Calculations on Sn6Se5 in C2/m, monoclinic with GGA-PBEsol yield a theoretical E_g of 0.00 eV.